Calculations on a Zn atom (with a share of the trapped electrons; neighbours O at 2.10, 2.12, 2.15 and 2.20 Å; nearest metal In at 2.86 Å; 2.15 Å from the defect) at an O vacancy holding one H (charge -1; as H on metal; the missing O was bonded to 1 In, 1 Ga and 1 Zn; nearest metals In at 1.9 Å, Ga at 2.1 Å, Zn at 2.1 Å, Ga at 2.8 Å and Ga at 3.2 Å) in InGaZnO4 in the amorphous phase with LAK ΔSCF on r2SCAN geometries (remark: not checked against measurements; a learned potential made the glass; it may ionize in a larger cell; metals trap two of the electrons, and in HSE06 such forms are almost never as stable as charge +1; without the cell's charged background, about 0.2 eV higher per unit of positive charge) yield an E_B(Zn 2p) − ⟨E_B(Zn 2p, defect-free film)⟩ of -0.33 eV. Calculations on a Zn atom (neighbours O at 1.88, 2.00, 2.03 and 2.03 Å; nearest metal Zn at 2.74 Å) in amorphous oxide with a metal composition of In:Ga:Zn = 4:2:3 (melt-quench model no. 2, without defects) with HSE06 ΔSCF on r2SCAN geometries (remark: not checked against measurements; a learned potential made the glass) yield an E_B(Zn 2p) − ⟨E_B(Zn 2p, defect-free film)⟩ of 0.25 eV. With HSE06 ΔSCF on r2SCAN geometries, we obtain for a Zn atom (neighbours O at 1.87, 1.89 and 1.90 Å; nearest metal Zn at 2.70 Å; 2.41 Å from the defect) at an O vacancy (charge +2; the missing O was bonded to 1 In, 1 Ga and 2 Zn; nearest metals Zn at 2.4 Å, In at 2.4 Å, Zn at 2.6 Å, Ga at 2.8 Å and Ga at 3.6 Å) in amorphous oxide with a metal composition of In:Ga:Zn = 1:1:2 (remark: not checked against measurements; a learned potential made the glass; includes a lasting rearrangement of the glass; without the cell's charged background, about 0.2 eV higher per unit of positive charge) an E_B(Zn 2p) − ⟨E_B(Zn 2p, defect-free film)⟩ of 1.00 eV. With LAK ΔSCF on r2SCAN geometries, we obtain for a Zn atom (neighbours O at 1.97, 2.00 and 2.00 Å; H at 1.76 Å; nearest metal In at 3.08 Å; 1.76 Å from the defect) at an O vacancy holding two H (charge +2; as one H on metal and a hydroxyl; the missing O was bonded to 1 In and 3 Zn; nearest metals In at 2.0 Å, Zn at 2.1 Å, Zn at 2.3 Å, Zn at 2.8 Å and Zn at 3.1 Å) in amorphous oxide with a metal composition of In:Ga:Zn = 3:1:1 (remark: not checked against measurements; a learned potential made the glass; without the cell's charged background, about 0.2 eV higher per unit of positive charge) an E_B(Zn 2p) − ⟨E_B(Zn 2p, defect-free film)⟩ of 0.57 eV. Calculations on a Zn atom (neighbours O at 1.93, 1.99, 2.02 and 2.05 Å; nearest metal Zn at 2.96 Å; 2.33 Å from the defect) at interstitial H (charge +1; as a hydroxyl; nearest metals Zn at 2.3 Å, Zn at 2.4 Å, Zn at 2.5 Å, Zn at 2.7 Å and Zn at 2.7 Å) in amorphous Ga-Zn mixed oxide with a molar Ga-to-Zn ratio of 1:5 with HSE06 ΔSCF on r2SCAN geometries (remark: not checked against measurements; a learned potential made the glass; includes a lasting rearrangement of the glass; without the cell's charged background, about 0.2 eV higher per unit of positive charge) yield an E_B(Zn 2p) − ⟨E_B(Zn 2p, defect-free film)⟩ of 0.31 eV. Calculations on a Zn atom (with a share of the trapped electrons; neighbours O at 2.04, 2.05 and 2.08 Å; nearest metal Zn at 2.70 Å; 1.51 Å from the defect) at an O vacancy (charge 0; the missing O was bonded to 4 Zn; nearest metals Zn at 1.5 Å, Zn at 1.8 Å, Zn at 2.0 Å, Zn at 2.4 Å and Zn at 3.2 Å) in amorphous In-Zn mixed oxide with a molar In-to-Zn ratio of 1:5 with HSE06 ΔSCF on r2SCAN geometries (remark: not checked against measurements; a learned potential made the glass) yield an E_B(Zn 2p) − ⟨E_B(Zn 2p, defect-free film)⟩ of 0.08 eV. Calculations on a Zn atom (neighbours O at 1.90, 1.90, 2.04 and 2.19 Å; nearest metal Ga at 2.82 Å; 2.99 Å from the defect) at interstitial H (charge +1; as a hydroxyl; nearest metals Zn at 2.5 Å, Zn at 2.5 Å, In at 2.7 Å, Ga at 2.9 Å and Zn at 3.0 Å) in amorphous oxide with a metal composition of In:Ga:Zn = 1:3:6 with r2SCAN ΔSCF (remark: not checked against measurements; a learned potential made the glass; the structure isn't a minimum in HSE06; without the cell's charged background, about 0.2 eV higher per unit of positive charge) yield an E_B(Zn 2p) − ⟨E_B(Zn 2p, defect-free film)⟩ of 0.30 eV.